Formula & Case & Method & Remark & Energy required to desorb the volatile reaction product [eV] \\
\hline
(110) surface of silicon with every outermost atom terminated by a single hydrogen atom & etch step (*Si)(*SiH)2Si• + Cl2(g) → (*Si)(*SiH)2SiCl + Cl(g) (the dangling bond taking Cl from Cl2), in-plane cell area of 1.25 nm² & rev-vdW-DF2//r2SCAN+rVV10 & not checked against measurements; other bonds change too & 1.75 \\